Computed values

Compound	Symmetry	Case	Functional	Remark	Result
O_C + H near the SiO2/4H-SiC interface on the (11-20) face	-	distance 2.5 Å from interface 1 into 4H-SiC	r2SCAN	one site in one model; not checked against measurements	E_bind(H) w.r.t. H_i 6.8 Å into 4H-SiC, positive if bound, E_F at VBM(4H-SiC) 1.77 eV; E_b (positive = bound) vs. H_i at 6.8 Å depth in 4H-SiC, E_F = (E_V + E_C)/2 of 4H-SiC 2.78 eV; E_b (positive = bound) vs. H_i at 6.8 Å depth in 4H-SiC, E_F = E_CBM of 4H-SiC 1.04 eV
amorphous In-Ga-Zn-O (In:Ga:Zn = 3:1:1)	-	O atom (bonded to 3 Ga; 3.00 Å from the defect) at interstitial H (charge -1; as H on metal; nearest metals In at 1.8 Å, In at 2.3 Å, In at 2.7 Å, In at 3.0 Å and Ga at 3.2 Å)	HSE06 on r²SCAN geometries	such values missed their lab check; a learned potential made the glass; usually not the lowest form at this charge	nuclear quadrupole coupling constant C_Q of ¹⁷O 5.39 MHz
Ge on Hf's site near the interface of amorphous HfO2 on amorphous SiO2	-	0.1 Å into the amorphous HfO2 from interface 2, at a site bonded to 7 O	r2SCAN	one site in one model; a metastable level in HSE06; includes a wider rearrangement of the stack; not converged with the cell's size; the same calculation in HSE06 missed its lab check	thermodynamic transition level ε(-1/-2) relative to the valence band maximum of amorphous HfO2 1.85 eV
hydroxylated monoclinic HfO2(001), with 7.6 bridging OH per nm²	-	C atom (in C4H12HfN2; bonded to 3 H and N; one of 4 alike) of the adsorbed product of the step O-H* + O-Hf(NMe2)3* → (O)2Hf(NMe2)2* + HNMe2 (earlier: Hf(NMe2)4 binds at O-H and loses NMe2 as HNMe2), coverage 0.95 per nm²	HSE06 ΔSCF on r²SCAN+rVV10 geometries	not checked against measurements; the product may have lower forms	C 1s CLS referenced to C bonded to 3 H and N in free Hf(NMe2)4, average of 8 like atoms -0.34 eV
amorphous In-Ga-Zn-O (In:Ga:Zn = 2:1:1)	-	O atom (bonded to 1 In and 2 Ga; 2.70 Å from the defect) at an O vacancy holding one H (charge +1; as H on metal; the missing O was bonded to 3 In; nearest metals In at 1.9 Å, In at 2.1 Å, In at 2.3 Å, In at 3.1 Å and Ga at 3.3 Å)	r2SCAN	not checked against measurements; a learned potential made the glass; without the cell's charged background, about 0.2 eV higher per unit of positive charge; with the core hole its sign may differ	O 1s binding energy shift in the initial-state approximation, relative to the O mean in the pristine film 0.20 eV; O 1s BE shift (initial state only, same atom, defective minus pristine) 0.21 eV
diffusion of Pd along the coincidence interface between Rh(111) and Ti-terminated TiN(111)	-	domain-matched at 16:13 surface unit cells, 13.9° twist, TiN carrying strains of -0.4% and -0.4%	r2SCAN	this method missed its lab check; an idealized interface; metastable, as the host can rebuild around the defect	segregation energy referenced to the solute's lowest-energy site in bulk Rh (negative values favor segregation) -0.17 eV
wurtzite GaN	P6_3mc	Ca_Ga–V_N center, q = 0	r2SCAN	the vacancy's electrons may be shared out unevenly	average Bader charge of 2 Ga atoms 2.4 Å from the defect center (lower-valued of 2 types at that distance) 1.15 e; Bader charge of one Ga atom 2.4 Å from the defect center (higher value of the 2 types at that distance) 1.20 e; average Bader charge of 3 N atoms 2.7 Å from the defect center -1.67 e; net atomic charge from Bader analysis for one N atom 2.9 Å from the center of the defect -1.60 e; average Bader charge of 4 N atoms 3.3 Å from the defect center -1.60 e; average Bader charge of 2 Ga atoms 3.4 Å from the defect center 1.61 e
F on O's site in amorphous In-Ga-Zn oxide (In:Ga:Zn = 1:1:2)	-	at an O site originally bonded to Ga at 1.79 Å, Ga at 1.85 Å, Zn at 1.94 Å	DD-PBE0	a learned potential made the glass; not checked against measurements; one site in one model; it settled at another place or with other bonds	Fermi level, counted upwards from the conduction band minimum, at which the ion takes two electrons and parts into a neutral O vacancy and a distant ion (charge +1) -0.21 eV
zinc-blende GaAs	F-43m	As on Ga's site next to Sn on Ga's site, charge 0, spin 1/2, about Cs symmetry, nucleus: Sn with 4 As at 2.57 to 2.61 Å, part of the defect, 4.87 Å from the atom with the most spin	PBEsol on HSE06 geometries	-	atomic spin population (Voronoi partitioning) 0.007 electrons
palladium at the coincidence-lattice interface between the (110) face of Mo and the (001) face of TiN	-	solute occupying the most compressed Mo site, one per 0.84 nm², surface cells matched 12:10, rotated by 26.2°, TiN strained -1.9% and -4.1%	r2SCAN	not checked against measurements; an idealized interface, with no sites tried inside the TiN	impurity segregation energy with respect to the substitutional position in bulk Mo (negative = attractive) -0.46 eV
the aqueous oxidation of the Si-As bond of SiH2(OH)-AsH2 (a cluster model of arsenic-doped silicon) by H2O2 with HCl	-	3 further explicit waters, etchant at 1 mol/L, its parts already together, multistep oxidation	ωB97M-V/SMD//B3LYP-D4	this method missed its lab check; the change with temperature is unreliable	Gibbs free energy of activation ΔG‡ at 80 °C for the greatest climb from the reactants or any previously reached minimum 98.8 kJ mol⁻¹; log10(k_Eyring/s⁻¹) per bond at 80 °C with 1 mol/L pre-associated etchant -1.7
diamond-cubic Ge	-	Ga_Ge–O_i center, at the measured lattice, charge -1, C1 but nearly Cs symmetry, local vibrational mode: the highest of 2, an asymmetric Ge-O-Ge stretch	r2SCAN	-	ν_harm(¹⁸O) − ν_harm(¹⁶O) for isotopic substitution of the defect O -43.0 cm⁻¹
SiC	P63mc	interstitial F at the Si core of the basal 90° Shockley partial, 4H polytype, Burgers vector 1/3⟨1-100⟩, line along ⟨11-20⟩, glide plane (0001), core structure: glide set, with the double-period reconstruction, one defect per 12.3 Å of line	HSE06 on r²SCAN geometries	the same calculation in r2SCAN missed its lab check in Si	dislocation binding energy with the Fermi level at the middle of the band gap, positive if attractive, defect charge -1 in the bulk and +1 at the dislocation core 2.82 eV; E_b to the dislocation (q = +1, E_b > 0 attractive) 4.04 eV; E_b to the dislocation (q = -1, E_b > 0 attractive) 1.81 eV
α-Al2O3	R-3c	point defect Cr_Al, charge -1, spin 2, about C1 symmetry, nucleus: O with 3 Al at 1.80 to 1.92 Å and 1 Cr at 2.20 Å, 2.2 Å from the atom with the most spin	r²SCAN on HSE06 geometries	in a test radical the isotropic part was over 25% off the all-electron value	¹⁷O A_iso -14.2 MHz; uniaxial hyperfine constant b of the oxygen-17 nucleus (A∥ = a + 2b) -1.59 MHz
the reaction Al(EtCp)Cl2* → Al(EtCp)Cl* + Cl* on Al/Ru-terminated RuAl(110)	-	-	harmonic transition-state theory on r²SCAN+rVV10//rev-vdW-DF2	the same calculation in rev-vdW-DF2 missed its lab check on barriers; the slab's lower magnetic state isn't used	reactive sticking coefficient at 300 °C (log10) 0.0
Co(CH2CHCH2)(CO)3* + H* -> Co(CO)3* + CH3CHCH2* on Co/Si-terminated CoSi2 (110)	-	-	rev-vdW-DF2	this method missed its lab check; an adsorbed state has a lower form, perhaps behind a barrier; the path may rise further; only an estimate, as no saddle converged	E_TS − E_IS, with the reactants adsorbed separately as the initial state 0.28 eV